Relaxed structures from a DFT study of C on S's site next to Mo on W's site in WS2 (P63/mmc); 2H polytype, at the measured lattice

They can include metastable forms, forms that only their symmetry keeps from distorting, and reference structures, such as a clean host or a free molecule. Many lattices were held, and may come from another functional. Learned potentials proposed many of the starting structures, and made any amorphous part.

A supercell with the defect (1 C, 1 Mo, 47 S and 23 W atoms), relaxed in r2SCAN:
72
Lattice="-9.459 5.4612 0 -9.459 -5.4612 0 3.153 0 12.323" pbc="T T T"
S -7.878 -4.556 1.506
S -12.607 -1.826 1.506
S -9.453 -1.826 1.507
S -6.299 -1.823 1.506
S -3.141 -1.821 1.504
S -14.181 0.906 1.506
S -11.03 0.906 1.506
S -7.878 0.905 1.505
S -4.723 0.905 1.504
S -1.571 0.9 1.505
S -9.459 3.639 1.504
S -6.301 3.638 1.505
W -9.454 -3.647 3.07
W -6.299 -3.646 3.069
W -14.181 -0.916 3.069
W -11.029 -0.916 3.07
W -7.876 -0.916 3.071
W -4.722 -0.915 3.069
W -1.57 -0.915 3.075
W -12.604 1.817 3.069
W -9.453 1.815 3.068
W -6.299 1.814 3.067
W -3.146 1.814 3.069
W -7.878 4.545 3.069
S -7.877 -4.554 4.633
S -12.606 -1.825 4.635
S -9.454 -1.825 4.636
S -6.299 -1.825 4.635
S -3.149 -1.825 4.637
S -14.181 0.906 4.634
S -11.029 0.905 4.634
S -7.876 0.906 4.634
S -4.725 0.905 4.634
S -1.572 0.907 4.638
S -9.454 3.634 4.635
S -6.299 3.634 4.632
S -7.888 4.558 7.567
S -9.484 -3.632 7.691
S -6.284 -3.636 7.692
S -14.178 -0.89 7.696
S -11.039 -0.906 7.71
S -7.883 -0.929 7.701
S -4.728 -0.907 7.71
S -1.59 -0.89 7.693
S -12.591 1.833 7.702
S -9.453 1.807 7.692
S -6.313 1.807 7.694
S -3.177 1.835 7.705
W -7.885 -4.584 9.221
W -9.424 3.668 9.228
Mo -6.351 3.672 9.229
W -12.626 -1.799 9.267
W -9.465 -1.828 9.263
W -6.303 -1.829 9.263
W -3.143 -1.804 9.266
W -14.17 0.924 9.263
W -11.021 0.916 9.266
W -7.882 0.901 9.257
W -4.752 0.915 9.267
W -1.6 0.927 9.263
C -7.891 4.564 10.179
S -9.45 -3.672 10.811
S -6.318 -3.672 10.81
S -14.223 -0.894 10.814
S -11.033 -0.909 10.829
S -7.882 -0.923 10.825
S -4.731 -0.912 10.828
S -1.542 -0.897 10.814
S -12.593 1.832 10.829
S -6.335 1.847 10.813
S -3.176 1.835 10.827
S -9.433 1.85 10.812

A supercell with the defect (1 C, 1 Mo, 47 S and 23 W atoms), relaxed in HSE06:
72
Lattice="-9.459 5.4612 0 -9.459 -5.4612 0 3.153 0 12.323" pbc="T T T"
S -7.878 -4.556 1.518
S -12.607 -1.825 1.519
S -9.454 -1.825 1.52
S -6.3 -1.823 1.519
S -3.142 -1.821 1.518
S -14.181 0.907 1.519
S -11.03 0.907 1.518
S -7.878 0.905 1.518
S -4.723 0.906 1.517
S -1.571 0.901 1.518
S -9.458 3.639 1.518
S -6.301 3.638 1.518
W -9.454 -3.646 3.071
W -6.3 -3.645 3.07
W -14.182 -0.915 3.07
W -11.029 -0.915 3.071
W -7.876 -0.916 3.072
W -4.722 -0.915 3.07
W -1.571 -0.915 3.076
W -12.605 1.817 3.07
W -9.453 1.816 3.07
W -6.299 1.815 3.068
W -3.146 1.815 3.07
W -7.877 4.546 3.071
S -7.877 -4.554 4.622
S -12.606 -1.824 4.624
S -9.454 -1.825 4.624
S -6.3 -1.824 4.623
S -3.149 -1.825 4.626
S -14.182 0.907 4.623
S -11.029 0.906 4.623
S -7.876 0.906 4.623
S -4.725 0.906 4.623
S -1.572 0.908 4.626
S -9.453 3.635 4.624
S -6.299 3.635 4.621
S -7.886 4.556 7.588
S -9.485 -3.632 7.702
S -6.282 -3.634 7.701
S -14.177 -0.891 7.707
S -11.039 -0.906 7.721
S -7.883 -0.929 7.713
S -4.728 -0.907 7.721
S -1.592 -0.89 7.704
S -12.591 1.833 7.714
S -9.454 1.804 7.702
S -6.312 1.806 7.705
S -3.178 1.836 7.717
W -7.884 -4.578 9.219
W -9.429 3.663 9.225
Mo -6.345 3.667 9.227
W -12.626 -1.799 9.267
W -9.466 -1.829 9.262
W -6.302 -1.829 9.262
W -3.144 -1.805 9.265
W -14.17 0.922 9.262
W -11.021 0.915 9.266
W -7.881 0.901 9.256
W -4.752 0.915 9.267
W -1.599 0.926 9.263
C -7.888 4.562 10.151
S -9.451 -3.671 10.799
S -6.316 -3.671 10.798
S -14.222 -0.894 10.801
S -11.033 -0.909 10.817
S -7.882 -0.923 10.812
S -4.731 -0.912 10.816
S -1.544 -0.897 10.802
S -12.594 1.832 10.816
S -9.434 1.847 10.801
S -6.335 1.846 10.8
S -3.176 1.834 10.816

A supercell with the defect (1 C, 1 Mo, 47 S and 23 W atoms), relaxed in PBEsol:
72
Lattice="-9.459 5.4612 0 -9.459 -5.4612 0 3.153 0 12.323" pbc="T T T"
S -7.878 -4.559 1.504
S -12.606 -1.828 1.503
S -9.452 -1.828 1.505
S -6.298 -1.825 1.504
S -3.141 -1.824 1.505
S -14.18 0.904 1.504
S -11.029 0.905 1.503
S -7.877 0.902 1.502
S -4.721 0.903 1.502
S -1.57 0.899 1.506
S -9.457 3.637 1.505
S -6.301 3.636 1.503
W -9.453 -3.649 3.069
W -6.298 -3.648 3.067
W -14.181 -0.918 3.067
W -11.028 -0.918 3.068
W -7.875 -0.919 3.069
W -4.721 -0.918 3.068
W -1.569 -0.917 3.075
W -12.604 1.814 3.068
W -9.451 1.812 3.067
W -6.298 1.811 3.065
W -3.145 1.812 3.069
W -7.876 4.542 3.069
S -7.875 -4.557 4.633
S -12.605 -1.826 4.634
S -9.453 -1.827 4.635
S -6.299 -1.828 4.634
S -3.148 -1.828 4.637
S -14.181 0.904 4.633
S -11.028 0.903 4.633
S -7.874 0.903 4.633
S -4.724 0.903 4.634
S -1.571 0.906 4.638
S -9.452 3.631 4.636
S -6.297 3.632 4.631
S -7.886 4.558 7.572
S -9.486 -3.63 7.691
S -6.284 -3.633 7.691
S -14.181 -0.889 7.697
S -11.041 -0.903 7.711
S -7.884 -0.925 7.701
S -4.729 -0.904 7.711
S -1.592 -0.887 7.694
S -12.594 1.835 7.703
S -9.455 1.809 7.692
S -6.313 1.812 7.695
S -3.177 1.837 7.706
W -7.885 -4.579 9.221
W -9.427 3.668 9.229
Mo -6.348 3.672 9.23
W -12.628 -1.798 9.269
W -9.467 -1.826 9.263
W -6.304 -1.826 9.263
W -3.145 -1.802 9.267
W -14.172 0.926 9.264
W -11.023 0.919 9.268
W -7.883 0.904 9.258
W -4.753 0.919 9.269
W -1.6 0.929 9.266
C -7.889 4.565 10.176
S -9.45 -3.668 10.812
S -6.319 -3.668 10.812
S -14.225 -0.894 10.815
S -11.034 -0.906 10.831
S -7.884 -0.921 10.826
S -4.733 -0.909 10.83
S -1.544 -0.896 10.816
S -12.595 1.834 10.831
S -3.176 1.837 10.83
S -9.436 1.851 10.814
S -6.336 1.851 10.814

A supercell with the defect (1 C, 1 Mo, 47 S and 23 W atoms), relaxed in RPBE:
72
Lattice="-9.459 5.4612 0 -9.459 -5.4612 0 3.153 0 12.323" pbc="T T T"
S -7.878 -4.558 1.488
S -12.607 -1.828 1.489
S -9.453 -1.828 1.49
S -6.3 -1.825 1.489
S -3.141 -1.823 1.486
S -14.181 0.904 1.489
S -11.03 0.905 1.488
S -7.878 0.903 1.488
S -4.723 0.903 1.487
S -1.571 0.897 1.486
S -9.459 3.638 1.486
S -6.301 3.636 1.488
W -9.455 -3.65 3.069
W -6.299 -3.648 3.068
W -14.182 -0.918 3.069
W -11.029 -0.918 3.07
W -7.876 -0.918 3.071
W -4.721 -0.918 3.069
W -1.571 -0.917 3.074
W -12.605 1.815 3.069
W -9.453 1.813 3.068
W -6.299 1.812 3.067
W -3.146 1.812 3.069
W -7.878 4.542 3.069
S -7.877 -4.556 4.649
S -6.299 3.633 4.649
S -12.606 -1.827 4.652
S -9.454 -1.828 4.652
S -6.299 -1.827 4.652
S -3.149 -1.827 4.654
S -14.181 0.905 4.651
S -11.029 0.904 4.651
S -7.877 0.904 4.651
S -4.725 0.903 4.651
S -1.572 0.905 4.654
S -9.454 3.632 4.651
S -7.885 4.558 7.558
S -9.484 -3.631 7.674
S -6.283 -3.633 7.674
S -14.18 -0.89 7.68
S -11.039 -0.904 7.693
S -7.883 -0.926 7.684
S -4.728 -0.905 7.693
S -1.59 -0.888 7.676
S -12.592 1.835 7.686
S -9.454 1.808 7.674
S -6.312 1.811 7.678
S -3.176 1.837 7.689
W -7.884 -4.579 9.223
W -9.425 3.668 9.23
Mo -6.348 3.672 9.23
W -12.627 -1.798 9.268
W -9.465 -1.826 9.263
W -6.303 -1.826 9.263
W -3.143 -1.803 9.267
W -14.171 0.925 9.263
W -11.021 0.918 9.267
W -7.882 0.904 9.257
W -4.752 0.918 9.268
W -1.599 0.929 9.264
C -7.888 4.565 10.194
S -9.449 -3.67 10.828
S -6.318 -3.669 10.828
S -14.225 -0.894 10.83
S -11.034 -0.907 10.845
S -7.882 -0.92 10.841
S -4.731 -0.909 10.845
S -1.542 -0.896 10.832
S -12.594 1.833 10.846
S -3.175 1.836 10.845
S -9.434 1.851 10.83
S -6.335 1.851 10.829
